Simulation summary

Measurements on BiFeO3 (perovskite) find a saturation moment per atom of 0.01 μB (in a saturating field, 5 K, weak ferromagnetism of canted antiferromagnet, epitaxial film, SQUID magnetometry). We ran HISS on rhombohedral BiFeO3 (space group R3c) (-1% biaxial strain in the (11-20) plane) and found that its net spin moment is 0.00 Bohr magnetons per atom.
We ran r²SCAN on Ta4Cr3 (space group I4/mmm) and found that its theoretical density is 13.79 g cm⁻³, its mean nearest-neighbour distance is 2.659 angstrom, its lattice constant a is 3.104 angstrom, its c is 21.99 angstrom and its average Cr-site bond length (8 nearest neighbors) is 2.671 angstrom.
We ran PET-OMAD-S (machine-learned potential) on CaZrNb2O8 (space group I-4m2) and found that its volume per atom is 13.7 Å^3/atom.
We ran r²SCAN on DyNi2Pb intermetallic (space group Fm-3m) and found that its net spin moment is 1.29 Bohr magnetons per atom.
We ran HSE06 on PtIn$_3$ (space group I4/mmm, no. 139) (remark: doubtful: the cell is unstable against strain in DFT) and found that its C$_{11}$ is 80.84 GPa, its C$_{12}$ is 91.43 GPa, its C$_{13}$ is 63.76 GPa, its C$_{33}$ is 115.2 GPa and its C$_{44}$ is -26.15 GPa.
When Mg$_6$SnAl (space group P4/mmm, no. 123) is calculated with PBEsol (remark: without LO-TO splitting), the top zone-centre optical mode is 258 cm^-1.
We ran r²SCAN+D3(BJ) on carbon ditelluride (space group Pbcn, no. 60) (remark: doubtful) and found that its average electron effective mass is 0.70 m_0.
As measured, WSnO4 (P213) has a band gap of 2.7 eV (β (cubic), direct, approximate). When cubic WSnO$_4$ is calculated with PBEsol, the theoretical band-gap energy is 3.57 eV.
We ran SCC-DFTB+LJ (tight binding) on C$_{18}$H$_{16}$S$_2$ (space group P2$_1$/c, no. 14) and found that its theoretical E$_g$ (direct) is 2.704 eV.
We ran PBEsol on Ti$_3$Ge (space group Pm$\bar{3}$n, no. 223) and found that its frequency of the lowest Γ-point optical mode (negative values denote imaginary frequencies) is 135.7 cm^-1.
When Zn$_2$MnO$_3$ (space group P$\bar{3}$m1, no. 164) is calculated with r²SCAN, the volume per atom is 10.2 Å^3/atom.
We ran MACE-MPA-0 (machine-learned potential) on BaSrAg$_2$P$_2$ (space group P$\bar{3}$m1, no. 164) and found that its volume per atom is 25.0 Å^3/atom.